As measured, unstrained Ta2Si (I4/mcm) has a band gap of 0 eV (metallic, no gap). ditantalum silicide (space group I4/mcm) (uniaxially strained by +1.2% along [100]) was studied in HISS, where its calculated VBM–CBM gap equals 0.00 eV.
Within PET-OMat-S+D3(BJ) (machine-learned potential), GeI4Si3Te4 (space group P1) (-1.5% equibiaxial strain in (010)) is found to have a mean atomic volume of 34.0 Å³/atom.